Calculated properties

| formula | case | method | Bader charge of B (one atom 3.8 Å from the defect's centre) [e] |
|---|---|---|---|
| h-boron nitride | Al-Be pair (Al_{B}–Be_{B}), at the experimental lattice parameters, charge state -1 | r2SCAN | 2.22 |